With LDA, we obtain for Ge4Si (space group I4/mmm) a density of states within about 0.2 eV of the Fermi level of 0.381 states/eV per atom.

With r2SCAN, we obtain for ordered Na0.75Li1.25Te (space group P-43m) a formation energy of -1.1 eV/atom.

With r2SCAN, we obtain for Be3Hg2Se3Te2 (space group Cm) a hole mass (harmonic mean over directions) of 0.508 m_e, a shear modulus (Hill average) of 27.27 GPa, a Young's modulus (Hill average) of 70.32 GPa, a Poisson's ratio (Hill average) of 0.290 and a longitudinal speed of sound in a polycrystal of 3.768 km/s.

With SevenNet-l3i5 (machine-learned potential), we obtain for CdHg6Se5Te2 (space group R3m) a shear modulus (Hill average) of 12.27 GPa, a Young's modulus (Hill average) of 33.33 GPa, an elastic constant C11 of 60.27 GPa, an elastic constant C12 of 31.48 GPa, an elastic constant C13 of 26.74 GPa and an elastic constant C33 of 61.75 GPa.

With PBEsol+U, we obtain for AgCr2BiBr8 (space group I422) (remark: not the ground state; doubtful) a hole mass (harmonic mean over directions) of 1.337 m_e.

With r2SCAN+D3(BJ), we obtain for argutite (GeO2) (under uniaxial strain of +2% in the [110] direction) an energy relative to the unstrained cell of 5.106 meV/atom and a uniaxial stress, positive in tension of 8.611 GPa.

With SevenNet-0 (machine-learned potential), we obtain for Hf4ZnGaN2 (space group P-6m2) a lowest optical phonon at the zone centre (negative if imaginary) of 38.91 cm⁻¹.

With PBEsol, we obtain for ZrTiFe2 (space group P4/mmm) (remark: without LO-TO splitting) a highest zone-center phonon of 340 cm-1.

With mTASK, we obtain for Rb2GeCl2Br4 (space group C2/m) a calculated smallest direct gap of 2.232 eV.

Calculations on Ti2RhPtGe2 (space group P-6m2) with r2SCAN yield a bulk modulus of 185 GPa.

Calculations on MgAs2P2 (space group P21/c) with PBEsol+D3 yield a volume of 21 Å³/atom.

With PET-MAD-S 1.6 (machine-learned potential), we obtain for CdHgZnTe3 (space group P3m1) a formation energy of -0.4 eV/atom.